Relaxed structures from a DFT study of these cases:
- C on O's site with added H near the interface of amorphous HfO2 on amorphous InGaZn4O7
- C on O's site near the interface of amorphous HfO2 on amorphous InGaZn4O7

They can include metastable forms and reference structures, such as a clean host or a free molecule. Learned potentials proposed many of the starting structures, and made any amorphous part.

A periodic cell (CGa11HHf40In11O156Zn44, net moment 1 μB), relaxed in r2SCAN:
264
Lattice="11 0 0 0 11 0 0 0 26.5684" pbc="T T T"
O 4.399 8.601 0.146
O 10.956 7.102 0.557
O 2.959 6.462 0.671
In 1.47 2.502 0.852
O 6.78 8.955 0.927
O 9.721 9.481 0.877
Zn 7.347 7.093 1.123
Zn 0.156 10.774 1.053
O 6.186 5.533 1.327
Zn 5.911 1.777 1.431
O 1.287 4.465 1.48
Zn 2.87 8.355 1.46
O 1.874 9.957 1.453
O 5.176 10.965 1.529
In 7.997 10.495 1.601
O 10.854 1.562 2.018
Zn 4.437 6.002 1.978
Zn 3.33 0.05 2.152
Zn 10.165 7.909 2.183
O 7.8 1.426 2.325
O 2.626 1.845 2.48
Zn 5.545 9.129 2.521
O 5.381 3.231 2.556
O 8.888 4.109 2.693
Zn 6.909 4.34 2.724
Ga 9.3 2.348 2.786
O 8.424 7.25 2.79
O 4.244 7.79 2.885
Zn 1.473 5.166 3.222
O 3.454 5.408 3.611
O 7.043 9.953 3.594
Zn 0.986 1.83 3.712
In 3.742 3.205 3.746
O 0.112 6.497 3.651
O 10.263 9.169 3.906
O 3.992 10.579 4.012
In 9.029 5.704 4.126
Zn 5.788 0.254 4.38
O 1.723 3.514 4.44
O 9.98 1.864 4.516
Zn 8.217 8.707 4.489
O 7.074 4.869 4.64
Ga 3.613 7.032 4.609
O 2.189 8.352 4.561
Zn 10.146 10.93 4.731
Ga 0.404 7.948 4.761
O 5.043 2.077 5.038
O 1.268 0.288 5.087
Ga 2.736 10.029 5.165
Zn 6.41 3.348 5.563
O 8.275 7.191 5.674
O 5.042 7.363 5.728
Zn 1.045 4.685 5.903
O 10.048 4.952 5.859
Zn 9.562 3.057 6.114
Zn 6.529 6.128 6.111
O 8.884 10.344 6.094
O 2.373 6.098 6.232
O 5.992 10.854 6.387
Ga 1.176 1.358 6.628
O 0.09 7.929 6.57
O 7.797 2.375 6.684
Zn 5.354 8.992 6.715
Zn 4.668 1.334 6.77
Ga 7.696 0.493 6.909
O 0.471 3.008 6.926
O 5.332 4.488 6.914
O 3.273 9.478 6.884
In 9.469 6.555 7.318
O 2.842 1.118 7.383
Zn 3.698 5.332 7.449
Zn 10.21 9.558 7.378
Zn 1.978 7.698 7.523
O 0.049 0.336 7.677
O 7.626 5.522 7.954
O 6.344 8.401 8.33
O 5.184 2.02 8.535
Ga 2.646 10.472 8.461
In 6.422 3.741 8.598
O 7.69 0.286 8.733
Zn 0.65 3.898 8.715
O 10.689 5.58 8.742
O 3.441 6.954 8.8
O 9.389 8.383 8.759
O 1.402 9.131 8.815
O 2.619 4.145 8.874
Zn 3.299 2.352 9.24
Ga 0.208 0.947 9.418
Zn 4.623 8.374 9.427
Zn 5.75 0.479 9.531
In 6.779 6.563 9.542
O 4.163 10.26 9.598
O 2.01 0.798 9.816
O 10.665 2.623 9.809
In 7.737 9.385 9.808
O 5.357 5.084 9.997
In 10.927 8.951 10.321
O 10.065 10.889 10.347
Zn 8.289 1.388 10.412
In 3.29 5.551 10.39
O 7.293 3.103 10.486
Ga 10.244 5.917 10.468
O 6.069 8.068 10.833
O 8.399 6.15 10.881
O 6.884 0.021 11.071
O 4.01 2.039 11.114
O 0.493 7.12 11.101
O 8.93 8.894 11.532
In 3.273 0.001 11.555
Zn 8.305 4.318 11.698
O 10.331 4.575 11.749
Zn 5.771 2.586 11.826
Zn 10.739 2.675 11.772
H 5.409 5.029 11.941
O 1.537 9.826 11.93
O 2.208 4.694 11.994
O 3.698 6.963 12.046
Zn 2.045 7.993 12.161
Zn 9.448 10.664 12.244
O 9.117 1.619 12.281
Zn 2.681 2.8 12.312
Ga 5.192 7.973 12.52
Zn 8.271 7.389 12.564
O 4.683 9.75 12.576
O 5.162 4.527 12.745
Zn 6.356 10.783 12.908
O 1.02 1.901 12.968
Zn 0.455 5.551 13.055
Zn 3.373 5.294 13.519
O 6.524 7.093 13.457
O 3.512 0.832 13.627
C 6.326 1.839 13.591
O 8.147 4.148 13.638
Zn 1.072 10.948 13.73
O 1.4 7.161 13.775
Ga 8.206 2.251 13.851
O 9.585 6.691 13.864
O 10.226 10.027 13.883
O 3.021 3.312 14.246
Zn 6.363 4.872 14.266
Zn 10.754 8.184 14.325
O 7.122 9.685 14.298
Zn 4.046 10.184 14.609
O 10.961 4.319 14.667
O 4.484 8.248 14.802
Hf 4.607 2.082 14.873
O 2.106 9.733 14.941
Hf 1.2 2.774 14.952
O 9.299 1.552 15.182
Hf 9.283 5.292 15.343
O 3.104 5.802 15.383
Hf 8.745 10.383 15.361
Hf 2.534 7.745 15.47
Hf 6.492 7.859 15.516
O 0.997 0.961 15.639
O 7.28 5.948 15.661
O 5.229 3.868 15.816
O 8.463 8.388 16.073
O 4.703 0.603 16.178
O 0.611 7.906 16.171
O 8.235 3.81 16.283
O 7.547 0.473 16.587
O 10.257 10.029 16.604
O 1.998 3.339 16.763
Hf 1.303 10.326 16.896
O 5.303 6.501 17.03
Hf 3.46 4.752 17.083
O 9.793 6.057 17.145
O 5.897 9.051 17.069
Hf 8.767 2.086 17.215
O 2.874 8.794 17.248
Hf 6.651 4.718 17.413
Hf 10.058 8.068 17.448
Hf 5.891 0.019 17.749
O 10.313 3.545 18.05
O 1.977 0.722 18.106
Hf 4.462 7.919 18.218
O 10.17 1.048 18.304
O 7.271 2.843 18.343
O 2.965 6.236 18.327
O 4.899 4.159 18.406
Hf 0.949 2.337 18.514
O 0.301 9.409 18.655
O 7.686 5.807 18.766
O 8.732 8.67 18.92
O 4.753 9.844 19.031
O 7.507 0.253 19.066
O 5.113 1.459 19.236
Hf 9.593 5.121 19.192
O 2.315 3.798 19.252
O 0.305 6.844 19.35
Hf 9.39 10.604 19.583
O 5.637 7.388 19.845
Hf 4.191 3.204 20.076
Hf 1.842 5.656 20.123
Hf 7.225 1.975 20.343
Hf 7.665 7.689 20.316
O 8.677 3.631 20.37
Hf 1.071 8.751 20.372
O 0.645 1.986 20.508
O 2.765 7.563 20.629
O 2.4 10.299 20.575
Hf 4.361 10.957 20.598
O 10.961 4.666 20.743
O 9.009 1.115 20.862
O 8.993 6.401 20.94
O 5.903 3.42 21.091
O 10.895 10.33 21.069
O 3.34 1.668 21.191
O 3.594 4.987 21.193
O 8.371 9.502 21.303
O 6.17 0.51 21.463
Hf 10.037 2.739 21.567
Hf 4.696 7.366 21.686
Hf 1.585 0.704 21.848
O 4.71 9.431 21.929
O 10.968 7.974 22.068
O 6.714 7.976 22.173
O 1.417 5.925 22.322
Hf 10.219 5.893 22.489
O 7.852 2.524 22.656
O 5.75 5.871 22.658
Hf 6.602 10.028 22.744
O 10.849 1.148 22.948
Hf 9.893 9.855 22.86
O 1.746 3.244 22.961
Hf 6.546 4.054 22.973
O 1.646 9.712 23.026
Hf 2.973 4.666 23.149
O 10.31 3.935 23.205
O 8.285 5.478 23.442
O 3.574 7.26 23.377
Hf 1.549 7.702 23.47
O 4.636 3.458 23.628
O 8.294 10.879 23.574
O 2.368 0.979 23.794
O 8.844 8.25 23.79
Hf 7.113 7.06 24.112
O 5.737 0.569 24.242
Hf 0.552 2.456 24.492
O 10.966 6.708 24.481
O 6.068 8.872 24.524
Hf 7.76 1.496 24.67
O 10.785 9.663 24.752
Hf 4.07 1.868 24.86
Zn 9.149 4.128 24.902
O 2.47 5.651 24.873
O 7.193 3.57 24.971
Hf 1.85 10.416 25.025
O 9.551 2.084 25.104
O 5.603 6.097 25.268
O 2.151 8.391 25.295
Hf 3.915 7.142 25.49
O 2.411 2.895 25.596
O 10.995 4.092 25.742
Hf 9.855 8.087 25.654
O 3.674 0.013 25.774
O 8.193 6.987 25.922
O 0.818 0.873 26.053
Hf 5.569 10.167 26.08
O 7.299 0.375 26.329
Zn 5.923 4.385 26.282
O 5.136 2.582 26.37
Hf 1.099 5.631 26.413

A periodic cell (CGa11HHf40In11O156Zn44, charge +1), relaxed in r2SCAN:
264
Lattice="11 0 0 0 11 0 0 0 26.5684" pbc="T T T"
O 4.397 8.587 0.145
O 10.947 7.093 0.541
O 2.953 6.454 0.679
In 1.497 2.486 0.841
O 6.776 8.935 0.92
O 9.727 9.469 0.87
Zn 0.164 10.76 1.044
Zn 7.345 7.077 1.097
O 6.185 5.514 1.302
Zn 5.906 1.762 1.431
O 1.882 9.938 1.437
O 1.291 4.445 1.477
Zn 2.876 8.335 1.481
O 5.181 10.947 1.509
In 7.993 10.482 1.571
O 10.876 1.544 2.009
Zn 4.445 5.982 1.98
Zn 3.34 0.021 2.146
Zn 10.171 7.899 2.171
O 7.817 1.419 2.263
O 2.649 1.819 2.462
Zn 5.539 9.113 2.508
O 5.418 3.2 2.593
Ga 9.312 2.333 2.747
O 8.912 4.098 2.652
Zn 6.938 4.331 2.681
O 8.429 7.217 2.772
O 4.253 7.76 2.898
Zn 1.5 5.147 3.218
O 3.479 5.366 3.601
O 7.058 9.932 3.578
Zn 0.995 1.788 3.694
In 3.752 3.159 3.744
O 0.122 6.473 3.653
O 10.248 9.141 3.917
O 3.997 10.532 4.001
In 9.056 5.668 4.106
Zn 5.789 0.158 4.43
O 1.728 3.468 4.421
Zn 8.195 8.623 4.402
O 9.948 1.842 4.491
O 7.108 4.837 4.615
Ga 3.609 6.991 4.626
O 2.192 8.327 4.561
Zn 10.114 10.911 4.708
Ga 0.408 7.928 4.764
O 5.05 1.989 5.044
O 1.28 0.261 5.065
Ga 2.747 9.995 5.168
Zn 6.385 3.304 5.445
O 8.273 7.172 5.662
O 5.039 7.336 5.762
Zn 1.017 4.636 5.859
O 10.029 4.914 5.86
Zn 9.547 3.01 6.084
O 2.359 6.039 6.137
Zn 6.53 6.093 6.081
O 8.901 10.415 6.137
O 5.989 10.751 6.44
Ga 1.214 1.313 6.609
O 0.099 7.926 6.581
Zn 4.701 1.272 6.802
O 7.762 2.372 6.754
O 5.368 4.431 6.844
O 0.444 2.935 6.891
Zn 5.304 8.901 6.88
O 3.257 9.463 6.906
Ga 7.655 0.458 6.982
Zn 3.708 5.242 7.33
In 9.459 6.546 7.311
O 2.871 1.112 7.396
Zn 10.162 9.546 7.36
Zn 1.943 7.616 7.513
O 0.22 0.201 7.711
O 7.609 5.541 7.966
In 6.605 3.631 8.4
O 5.254 1.986 8.542
Ga 2.632 10.458 8.482
Zn 0.697 3.892 8.635
O 3.441 6.783 8.614
O 10.793 5.611 8.668
O 6.152 8.301 8.654
O 9.357 8.376 8.741
O 7.644 0.204 8.799
O 2.647 4.085 8.816
O 1.543 9.007 8.947
Zn 3.334 2.314 9.222
Ga 0.26 0.962 9.403
Zn 4.307 8.289 9.506
O 4.176 10.238 9.639
Zn 5.746 0.498 9.68
In 6.776 6.452 9.67
O 2.046 0.774 9.843
O 10.738 2.647 9.766
In 7.708 9.333 9.905
O 5.402 4.881 10.074
In 3.337 5.497 10.303
In 10.922 8.967 10.278
O 10.084 10.954 10.325
O 7.424 3.071 10.361
Ga 10.336 5.91 10.396
Zn 8.288 1.304 10.456
O 8.521 6.047 10.83
O 4.078 2.062 11.072
O 0.486 7.133 11.138
O 6.899 10.982 11.217
Zn 5.618 3.286 11.332
O 3.737 7.438 11.285
O 6.621 7.847 11.283
Zn 8.515 4.201 11.548
O 9.11 8.937 11.494
In 3.352 10.98 11.57
Zn 10.886 2.646 11.712
O 10.513 4.555 11.681
O 2.62 4.679 12.045
O 1.561 9.897 12.021
Zn 2.048 8.019 12.086
Zn 9.482 10.707 12.235
O 9.211 1.665 12.303
Ga 5.149 7.953 12.414
Zn 2.82 2.723 12.46
Zn 8.224 7.54 12.522
O 4.715 9.709 12.7
O 1.052 1.905 13.014
Zn 0.167 5.723 13.082
Zn 6.451 10.699 13.136
O 5.679 3.465 13.264
O 3.76 0.939 13.526
H 7.236 3.883 13.501
O 8.232 4.007 13.515
O 5.608 6.749 13.693
O 1.524 7.11 13.726
Zn 1.04 10.936 13.738
Zn 2.787 5.215 13.842
O 9.49 6.733 13.808
O 10.143 9.999 13.916
Ga 8.54 2.138 14.013
O 7.237 8.977 14.028
Zn 10.786 8.165 14.269
O 2.913 3.27 14.414
Zn 5.605 5.03 14.445
C 7.015 1.067 14.583
Hf 4.827 2.177 14.726
O 10.926 4.502 14.652
Zn 3.96 10.3 14.688
Hf 0.954 2.748 15.024
O 2.033 9.727 14.978
O 4.357 8.435 15.188
Hf 8.594 10.045 15.267
O 9.806 2.065 15.384
Hf 9.173 5.31 15.387
O 7.16 5.852 15.545
Hf 6.331 7.746 15.514
O 1.089 0.894 15.618
O 3.012 5.842 15.605
Hf 2.467 7.808 15.6
O 7.408 0.624 16.025
O 5.052 3.892 16
O 0.48 7.886 16.109
O 8.405 8.196 16.12
O 4.674 0.742 16.162
O 8.158 3.82 16.305
O 10.069 10.012 16.588
O 1.735 3.385 16.823
O 6.007 9.156 17.032
Hf 1.187 10.4 16.965
O 5.345 6.563 17.081
Hf 3.317 4.666 17.24
O 9.737 5.993 17.193
Hf 8.829 2.114 17.286
Hf 6.598 4.756 17.442
O 2.687 8.819 17.405
Hf 10.002 8.018 17.471
Hf 5.846 0.097 17.65
O 2.017 0.75 18.133
O 10.34 0.985 18.2
O 10.178 3.478 18.194
Hf 4.444 7.993 18.179
O 7.291 2.981 18.38
O 2.986 6.281 18.408
Hf 0.937 2.336 18.539
O 4.876 4.219 18.5
O 7.707 0.47 18.559
O 0.181 9.43 18.661
O 7.626 5.893 18.813
O 8.645 8.707 18.877
O 4.721 9.944 18.914
O 5.173 1.509 19.224
O 2.331 3.851 19.214
Hf 9.511 5.134 19.259
O 0.293 6.883 19.333
Hf 9.413 10.591 19.495
O 5.56 7.49 19.822
Hf 4.18 3.246 20.132
Hf 1.811 5.693 20.16
Hf 7.196 2.049 20.278
Hf 7.625 7.698 20.282
Hf 1.052 8.775 20.361
O 0.646 2.024 20.533
O 8.593 3.724 20.485
O 2.391 10.312 20.546
Hf 4.354 10.977 20.548
O 8.988 1.176 20.678
O 10.934 4.685 20.743
O 2.697 7.573 20.74
O 8.986 6.456 20.952
O 10.879 10.364 21.039
O 5.896 3.418 21.124
O 3.349 1.664 21.181
O 3.574 4.991 21.218
O 8.371 9.539 21.233
O 6.242 0.459 21.303
Hf 10.004 2.745 21.573
Hf 4.682 7.385 21.691
Hf 1.576 0.711 21.845
O 4.69 9.468 21.895
O 10.974 7.986 22.038
O 6.701 8.013 22.145
O 1.394 5.902 22.344
Hf 10.194 5.911 22.518
O 5.785 5.886 22.612
O 7.854 2.493 22.654
Hf 6.597 10.056 22.7
Hf 9.899 9.841 22.832
O 10.821 1.154 22.923
O 1.739 3.224 22.948
Hf 6.576 4.064 22.982
O 1.62 9.725 23.002
O 10.3 3.936 23.206
Hf 2.952 4.65 23.174
O 3.587 7.247 23.384
Hf 1.565 7.706 23.431
O 8.279 5.468 23.453
O 8.298 10.862 23.54
O 4.643 3.478 23.63
O 8.864 8.22 23.738
O 2.356 0.976 23.784
Hf 7.106 7.078 24.085
O 5.74 0.584 24.165
Hf 0.545 2.445 24.487
O 10.974 6.72 24.458
O 6.069 8.879 24.496
Hf 7.766 1.478 24.649
O 10.772 9.672 24.736
Hf 4.078 1.865 24.84
Zn 9.152 4.11 24.918
O 2.468 5.641 24.886
O 7.2 3.552 24.969
Hf 1.848 10.41 25.012
O 9.553 2.068 25.104
O 5.604 6.09 25.238
O 2.155 8.388 25.263
Hf 3.908 7.127 25.495
O 2.415 2.893 25.574
Hf 9.861 8.085 25.633
O 3.687 0.002 25.739
O 10.996 4.085 25.735
O 8.186 7.009 25.894
O 0.828 0.867 26.047
Hf 5.565 10.146 26.063
O 7.292 0.336 26.284
Zn 5.915 4.373 26.256
O 5.133 2.564 26.365
Hf 1.097 5.618 26.422

A periodic cell (CGa11HHf40In11O156Zn44, charge +1), relaxed in r2SCAN:
264
Lattice="11 0 0 0 11 0 0 0 26.5684" pbc="T T T"
O 4.405 8.595 0.134
O 10.946 7.106 0.559
O 2.95 6.465 0.668
In 1.47 2.515 0.838
O 6.774 8.951 0.924
O 9.717 9.484 0.882
Zn 0.144 10.783 1.04
Zn 7.336 7.094 1.106
O 6.162 5.532 1.302
Zn 5.893 1.783 1.45
Zn 2.858 8.362 1.432
O 1.877 9.972 1.399
O 1.281 4.471 1.485
O 5.174 10.965 1.512
In 7.984 10.5 1.585
O 10.866 1.562 2.025
Zn 4.421 6.01 1.974
Zn 3.326 0.057 2.128
Zn 10.161 7.924 2.18
O 7.807 1.437 2.288
O 2.631 1.858 2.47
Zn 5.524 9.138 2.498
Zn 6.951 4.361 2.646
O 5.439 3.206 2.658
O 8.918 4.12 2.655
Ga 9.305 2.352 2.757
O 8.418 7.245 2.788
O 4.221 7.799 2.87
Zn 1.468 5.171 3.226
O 3.448 5.411 3.61
O 7.034 9.95 3.586
Zn 0.987 1.832 3.709
In 3.724 3.204 3.75
O 0.11 6.508 3.665
O 10.239 9.171 3.927
O 3.971 10.571 3.991
In 9.059 5.698 4.106
Zn 5.761 0.19 4.413
Zn 8.196 8.674 4.439
O 9.944 1.877 4.509
O 1.707 3.514 4.451
O 7.104 4.878 4.588
Ga 3.581 7.059 4.586
O 2.167 8.378 4.566
Zn 10.123 10.944 4.716
Ga 0.391 7.957 4.786
O 1.271 0.311 5.096
O 4.999 2.022 5.062
Ga 2.732 10.042 5.17
Zn 6.353 3.329 5.329
O 8.237 7.191 5.682
O 4.997 7.407 5.715
Zn 1.022 4.684 5.913
O 10.022 4.955 5.868
Zn 6.475 6.173 5.963
Zn 9.54 3.058 6.088
O 8.877 10.417 6.11
O 2.312 6.128 6.207
O 5.979 10.816 6.424
Ga 1.193 1.355 6.645
O 0.066 7.955 6.595
O 7.723 2.432 6.703
O 5.266 4.549 6.721
Zn 4.682 1.286 6.813
Ga 7.653 0.509 6.925
O 0.44 2.99 6.936
Zn 5.302 8.948 6.863
O 3.272 9.518 6.9
In 9.439 6.571 7.322
O 2.862 1.162 7.434
Zn 3.688 5.404 7.385
Zn 10.157 9.581 7.369
Zn 1.968 7.708 7.556
O 0.109 0.298 7.708
O 7.607 5.487 8.022
In 6.447 3.742 8.24
O 6.258 8.331 8.47
Ga 2.702 10.476 8.504
O 5.271 2.059 8.553
O 7.697 0.295 8.748
Zn 0.56 3.869 8.721
O 10.658 5.574 8.721
O 3.496 6.892 8.73
O 9.359 8.409 8.757
O 2.527 4.157 8.931
O 1.479 9.126 8.891
Zn 3.296 2.395 9.226
Ga 0.289 0.926 9.434
O 4.241 10.285 9.643
Zn 5.806 0.613 9.744
In 6.785 6.486 9.663
Zn 4.571 8.319 9.697
O 2.06 0.824 9.849
O 10.488 2.54 9.782
In 7.684 9.367 9.869
O 5.401 4.869 9.997
Zn 8.582 1.33 10.195
In 10.906 8.967 10.31
In 3.263 5.573 10.384
O 10.12 10.93 10.399
Ga 10.326 5.971 10.462
O 7.417 3.064 10.937
O 8.5 6.149 10.906
O 4.05 2.13 11.049
O 0.617 7.145 11.002
O 6.306 8.036 11.003
O 7.035 0.096 11.182
Zn 5.463 3.435 11.392
O 3.756 7.383 11.491
O 9.014 8.899 11.519
In 3.385 0.009 11.56
H 7.65 2.43 11.657
O 10.59 4.597 11.703
Zn 10.763 2.648 11.765
Zn 8.572 4.504 11.899
O 1.586 9.922 11.962
Zn 2.058 8.065 12.112
O 2.576 4.715 12.193
Zn 9.311 10.699 12.269
O 9.133 1.678 12.377
Zn 2.768 2.66 12.501
Ga 5.17 7.976 12.609
O 4.826 9.803 12.63
Zn 8.141 7.562 12.66
O 1.005 1.903 12.992
Zn 0.789 5.417 13.053
Zn 6.5 10.816 13.113
O 5.234 3.76 13.302
O 6.365 6.776 13.4
O 3.792 0.977 13.459
O 8.296 4.105 13.719
O 1.45 7.161 13.702
Zn 1.042 10.871 13.693
Zn 3.578 4.877 13.902
O 9.427 6.729 13.932
O 10.16 9.976 13.888
Ga 8.49 2.263 14.096
Zn 6.513 4.928 14.088
O 7.266 9.147 14.094
Zn 10.754 8.085 14.245
O 2.88 3.124 14.508
C 6.966 1.174 14.594
O 0.044 4.463 14.63
O 4.478 8.126 14.635
Zn 4.058 10.248 14.562
Hf 4.789 2.162 14.822
O 2.208 9.676 14.857
Hf 0.951 2.667 15.057
Hf 8.665 10.124 15.295
O 9.8 2.012 15.421
Hf 9.319 5.269 15.364
Hf 2.548 7.701 15.417
O 1.102 0.772 15.543
O 3.063 5.739 15.532
Hf 6.442 7.728 15.501
O 7.255 5.864 15.661
O 7.367 0.653 16.017
O 4.618 0.625 16.118
O 5.047 3.76 16.111
O 0.596 7.961 16.106
O 8.411 8.298 16.176
O 8.21 3.826 16.366
O 10.159 10.025 16.595
O 1.731 3.302 16.851
O 5.864 9.117 16.911
Hf 1.298 10.271 16.858
O 5.34 6.561 17.027
Hf 3.335 4.591 17.213
O 9.835 6.016 17.192
O 2.87 8.745 17.195
Hf 8.815 2.108 17.318
Hf 6.602 4.727 17.433
Hf 10.073 8.024 17.458
Hf 5.812 0.043 17.636
O 1.987 0.664 18.082
O 10.211 3.468 18.197
Hf 4.437 7.891 18.197
O 10.286 0.994 18.267
O 7.264 2.935 18.392
O 2.978 6.224 18.375
Hf 0.939 2.261 18.55
O 7.679 0.392 18.556
O 4.877 4.26 18.556
O 0.284 9.392 18.635
O 7.663 5.864 18.796
O 8.727 8.664 18.903
O 4.755 9.87 18.929
O 5.142 1.467 19.197
O 2.335 3.796 19.226
Hf 9.544 5.12 19.239
O 0.316 6.86 19.367
Hf 9.423 10.575 19.5
O 5.61 7.429 19.833
Hf 4.184 3.223 20.133
Hf 1.836 5.656 20.143
Hf 7.192 2.02 20.28
Hf 7.655 7.669 20.287
Hf 1.061 8.738 20.368
O 0.649 1.982 20.549
O 8.607 3.688 20.467
Hf 4.358 10.941 20.542
O 2.4 10.281 20.555
O 8.97 1.135 20.704
O 2.747 7.553 20.669
O 10.945 4.659 20.753
O 8.999 6.419 20.961
O 10.881 10.328 21.035
O 5.9 3.379 21.138
O 3.355 1.627 21.191
O 3.583 4.971 21.222
O 8.36 9.52 21.249
O 6.232 0.445 21.311
Hf 10 2.718 21.571
Hf 4.699 7.361 21.686
Hf 1.589 0.68 21.856
O 4.711 9.438 21.891
O 10.976 7.97 22.065
O 6.718 7.98 22.154
O 1.412 5.909 22.338
Hf 10.219 5.879 22.505
O 5.783 5.863 22.629
O 7.873 2.485 22.666
Hf 6.616 10.028 22.689
Hf 9.906 9.836 22.841
O 10.827 1.124 22.933
O 1.751 3.224 22.952
Hf 6.58 4.046 22.986
O 1.63 9.714 23.021
O 10.312 3.91 23.207
Hf 2.964 4.647 23.176
O 3.587 7.259 23.378
O 8.293 5.455 23.465
Hf 1.559 7.695 23.462
O 8.301 10.853 23.546
O 4.648 3.47 23.643
O 2.353 0.975 23.802
O 8.861 8.226 23.761
Hf 7.118 7.063 24.091
O 5.743 0.585 24.191
Hf 0.55 2.441 24.482
O 10.973 6.705 24.485
O 6.077 8.874 24.496
Hf 7.774 1.471 24.649
O 10.777 9.667 24.75
Hf 4.076 1.867 24.855
Zn 9.156 4.104 24.918
O 2.466 5.656 24.878
O 7.194 3.541 24.976
Hf 1.847 10.411 25.036
O 9.558 2.068 25.111
O 5.606 6.09 25.244
O 2.153 8.387 25.288
Hf 3.918 7.134 25.484
O 2.415 2.9 25.579
Hf 9.855 8.086 25.644
O 0.003 4.081 25.745
O 3.688 0.006 25.753
O 8.185 7.003 25.911
O 0.822 0.879 26.055
Hf 5.574 10.156 26.052
Zn 5.905 4.378 26.249
O 7.297 0.347 26.299
O 5.111 2.583 26.396
Hf 1.091 5.635 26.413
